HSE06 run on O vacancy with added 2 H near the interface of SiO2 on relaxed Si0.5Ge0.5(001), distance from interface 1 into the amorphous SiO₂: 0.0 Å (remark: one site in one model; the passivant doesn't stay bonded at the defect; this method missed its lab check) finished: 29Si isotropic hyperfine interaction at the main spin-bearing atom, charge state +1 = -297.0 MHz
HSE06 run on interstitial H near the SiO₂/4H-SiC interfaces on both polar faces (model 3), 1.7 Å into the 4H-SiC from interface 1, the Si face, (0001), of 4H-SiC against SiO2, bonded to 1 C at charge +1, bonded to 3 Si at charge -1 (remark: one site in one model; this method missed its lab check) finished: 29Si isotropic hyperfine interaction at the main spin-bearing atom, charge state 0 = -358.6 MHz
HSE06 run on interstitial O near the SiO₂/Si(111) interface, 0.7 Å into Si from interface 1, 2 Si bonds at q = 0, 2 Si bonds at q = -2 (remark: one site in one model; its rebonding leaves an atom further out short of a bond; this method missed its lab check) finished: 29Si isotropic hyperfine interaction at the main spin-bearing atom, charge state -1 = -268.7 MHz